Task: estimate the r2SCAN meta-GGA result for LiBa$_2$OsO$_6$ (space group Fm-3m).
Answer: net magnetization 0.10 Bohr magnetons per atom

Task: estimate the r2SCAN meta-GGA result for Ti$_2$P$_3$ (space group R-3m).
Answer: net magnetization 0.00 Bohr magnetons per atom

Q: What does DFT (PBEsol) give for Ca$_{10}$LaPd$_{10}$F$_{63}$ (space group P3)?
A: The net magnetization is 0.00 Bohr magnetons per atom.

Q: What does r2SCAN meta-GGA give for Ti$_2$IrAg$_2$ (space group I4/mmm)?
A: The net magnetization is 0.00 Bohr magnetons per atom.